{"compound": "AuIn₂Te", "space_group": "Pmn2₁", "method": "r2SCAN+rVV10", "plasma energy ħω_p [eV]": 3.48, "rms electron group velocity at E_F [×10⁵ m/s]": 8.59, "ρ_0λ product [×10⁻¹⁶ Ω m²]": 36.6, "smallest principal plasma frequency [eV]": 2.64, "plasma frequency along the direction where it is highest [eV]": 4.20, "electrical resistivity times electron mean free path (ρ·λ) for transport along the best axis [×10⁻¹⁶ Ω m²]": 26.7}
{"compound": "AgSb", "space_group": "C2/m", "method": "DFT-r2SCAN", "plasma energy ħω_p [eV]": 6.69, "rms electron group velocity at E_F [×10⁵ m/s]": 12.4, "ρ_0λ product [×10⁻¹⁶ Ω m²]": 14.2, "smallest principal plasma frequency [eV]": 4.77, "plasma frequency along the direction where it is highest [eV]": 9.08, "electrical resistivity times electron mean free path (ρ·λ) for transport along the best axis [×10⁻¹⁶ Ω m²]": 8.39}
{"compound": "RhPtZnAl", "space_group": "F4̄3m", "method": "DFT-r2SCAN", "plasma energy ħω_p [eV]": 5.78, "rms electron group velocity at E_F [×10⁵ m/s]": 5.56, "ρ_0λ product [×10⁻¹⁶ Ω m²]": 11.8}
{"compound": "Y₈C₃NSe₃", "space_group": "R3̄m", "method": "DFT-r2SCAN", "plasma energy ħω_p [eV]": 2.43, "rms electron group velocity at E_F [×10⁵ m/s]": 4.55, "ρ_0λ product [×10⁻¹⁶ Ω m²]": 39.7, "smallest principal plasma frequency [eV]": 2.01, "plasma frequency along the direction where it is highest [eV]": 2.62, "electrical resistivity times electron mean free path (ρ·λ) for transport along the best axis [×10⁻¹⁶ Ω m²]": 35.0}